Calculated properties

orthorhombic Ni3Ta2S8 (No. 55), P_S, on the 4g position, fractional coordinates 0.01, 0.85, 0 by r²SCAN with HSE06 band edges => no. of unpaired electrons for defect charge 0 1, no. of unpaired electrons for defect charge -1 0.00
orthorhombic Cd2GeP4 (No. 62), O_P, 4c site (0.1, 0.25, 0.96), most favorable growth conditions for this defect by r²SCAN with HSE06 band edges => defect formation energy ΔHD,q (q = +1, EF = EV) 1.21 eV, defect formation energy ΔHD,q (q = 0, EF = EV) 1.91 eV, defect formation energy ΔHD,q (q = -1, EF = EV) 2.70 eV, defect formation energy ΔHD,q (q = -2, EF = EV) 4.41 eV
monoclinic Ta2AlTe4 (No. 14) by r²SCAN+rVV10 => lattice strain on going from bulk to free-standing monolayer 0.0 %, repeat distance per layer in the bulk 7.07 Å, shortest interlayer contact 3.92 Å
Mn2Fe21B6 (Fm-3m), (100) surface, ending in half a plane of Mn over B by r2SCAN => outward displacement of the outermost Mn atoms relative to the slab centre -0.13 Å
alpha-quartz SiO2 (No. 154), (Ga_Si + Sn_Si) complex by HSE06 => total magnetization for charge state q = 0 1 μ_B, total magnetization for charge state q = -1 0 μ_B
α-Al2O3 (R-3c), Mg on Al's site next to a vacancy of Al by PBE0 (remark: Mg_Al–v_Al(0) can rearrange into a lower defect; Mg_Al–v_Al can rearrange into a lower defect) => acceptor ionization energy (0/-) 1.91 eV
orthorhombic MgCaSi (No. 62), (100) facet, terminated by Ca over Mg, from the bulk band edges by r2SCAN => E_vac − E_VBM 2.01 eV
orthorhombic VMnCuO4 (No. 63), (100) facet, terminated by a half-occupied layer of O over CuMnVO2, 2 O and CuMnVO2 by r²SCAN+U => outward displacement of the outermost O atoms relative to the slab centre -0.26 Å
ZnSiAsP (Cc), Nb on Si's site by r²SCAN with HSE06 band edges => zero-phonon line energy E_ZPL for capture of an electron by the defect with charge +1 1.24 eV, lattice reorganization energy λ (e⁻ capture, initial q = +1) 0.08 eV, emission peak energy for radiative electron capture in charge state +1 1.15 eV, emission linewidth at 300 K for electron capture by the +1 charge state 0.15 eV
triclinic ordered Hf0.875Zr0.125O2 (No. 2), Nb_Zr by HSE06 => (+/0) CTL above the VBM 3.50 eV, donor ionization energy (+/0) 2.08 eV, acceptor ionization energy (0/-) 4.28 eV, (0/-) CTL below the CBM 1.31 eV
monoclinic Al2CaSiO6 (No. 9), Vac_O, on the 4a site, fractional coordinates 0.37, 0.22, 0.08 by r²SCAN with HSE06 band edges (remark: further charges may be stable) => FWHM at 300 K of the luminescence from hole capture by a centre of charge +1 0.93 eV
Ge3SiO8 (P3221), Sb on Ge's site, site 3a at 0.27 0 2/3 by r²SCAN with HSE06 band edges => (+/0) CTL above the VBM 3.72 eV, donor ionization energy (+/0) 2.13 eV, acceptor ionization energy (0/-) 3.82 eV, (0/-) CTL below the CBM 2.03 eV